{"formula": "Cl at the Σ3 (112)[1-10] symmetric tilt grain boundary of bcc W", "case": "area per solute atom of 0.74 nm²", "xc": "RPBE", "remark": "only its sign in r2SCAN was checked against measurements", "Rice-Wang strengthening energy per solute atom (positive = strengthening, negative = embrittling), solute in its most stable site on either fracture surface [eV]": -6.73}
{"formula": "Ti in place of Mo at the CSL interface of tetragonal MoSi2(110) with body-centered cubic Ta(110)", "case": "one impurity atom per 1.06 nm², near-coincidence match of 3:7 surface cells, in-plane rotation 24.7°, misfit accommodated by straining the tantalum 1.4% and -3.1%", "xc": "DFT-PBEsol", "remark": "the same calculation in r2SCAN missed its lab check; an idealized interface, with no sites tried inside the Ta; the conductor would break within itself first", "ΔW_sep per solute atom (Rice-Wang), solute on the Ta fracture surface, negative for embrittlement [eV]": 2.20}
{"formula": "Ag at the coincidence boundary between Ru (0001) and WC-prototype TaN (0001) terminated by N", "case": "interfacial solute density of one atom per 1.01 nm², 16:13 surface cells in coincidence at 13.9°, TaN side strained by 2.2% and 2.2%", "xc": "RPBE", "remark": "the same calculation in r2SCAN missed its lab check; an idealized interface, with no sites tried inside the TaN; the fracture surfaces are metastable", "ΔW_sep per solute atom (Rice-Wang), solute on the Ru fracture surface, negative for embrittlement [eV]": -1.18}
{"formula": "N interstitial at the metastable configuration of the coincidence-lattice interface between Al-terminated θ-CuAl2(001) and Ta-terminated WC-type TaN(0001)", "case": "interfacial solute density of one atom per 1.08 nm², 3:15 surface cells in coincidence at 15°, TaN side strained by 0.1% and -3.7%", "xc": "RPBE", "remark": "the same calculation in r2SCAN missed its lab check; an idealized interface, with no sites tried inside the TaN; the clean interface may be only metastable; it's nearly two separate defects in one place; may depend strongly on the coverage; the conductor would break within itself first; the fracture surfaces are metastable", "change in ideal work of separation per segregant atom, Rice-Wang thermodynamic model, segregant on the TaN fracture surface (negative if embrittling) [eV]": -0.88}
{"formula": "In at the Cu/β-Si3N4 coincidence phase boundary, (111) plane of Cu against (0001) plane of β-Si3N4", "case": "interfacial solute density of one atom per 0.50 nm², 9:1 surface cells in coincidence at 0°, Si3N4 side strained by -0.3% and -0.3%", "xc": "DFT-PBEsol", "remark": "the same calculation in r2SCAN missed its lab check; an idealized interface, with no sites tried inside the Si3N4; the conductor would break within itself first; the fracture surfaces are metastable; holds only for this coverage, as the guest rebuilds the face; includes a transfer of charge that parted faces wouldn't have", "change in ideal work of separation per segregant atom, Rice-Wang thermodynamic model, segregant on the Si3N4 fracture surface (negative if embrittling) [eV]": -0.74}
{"formula": "Mo(110)/bcc-Ta(110) (coincidence interface, interfacial solute: Ru)", "case": "one impurity atom per 0.63 nm², near-coincidence match of 9:8 surface cells, in-plane rotation 19.5°, misfit accommodated by straining the tantalum 1.1% and 1.1%", "xc": "DFT-PBEsol", "remark": "the same calculation in r2SCAN missed its lab check; an idealized interface, with no sites tried inside the Ta; an atom of the conductor has entered the other material", "ΔW_sep per solute atom (Rice-Wang), solute on the Mo fracture surface, negative for embrittlement [eV]": -0.03}
{"formula": "argon at the Σ7 (321)[-111] symmetric tilt grain boundary in body-centered cubic molybdenum", "case": "area per solute atom of 0.93 nm²", "xc": "RPBE", "remark": "only its sign in r2SCAN was checked against measurements", "effect of solute on work of separation, per solute atom, Rice-Wang (positive = cohesion-enhancing, negative = embrittling), without solute rearrangement to other surface sites [eV]": -4.92}
{"formula": "RuAl(110)/O-terminated α-quartz SiO2(0001) coincidence interface with Ti substituted on Al sites", "case": "interfacial solute density of one atom per 1.26 nm², 10:6 surface cells in coincidence at 0°, SiO2 side strained by 1.1% and -1%", "xc": "DFT-PBEsol", "remark": "the same calculation in r2SCAN missed its lab check; an idealized interface, with no sites tried inside the SiO2; the partner has distorted; the interface was relaxed in a higher electronic state; the conductor would break within itself first; the fracture surfaces are metastable; the bare oxygen-rich face may have a lower form", "change in ideal work of separation per segregant atom, Rice-Wang thermodynamic model, segregant on the RuAl fracture surface (negative if embrittling) [eV]": 0.47}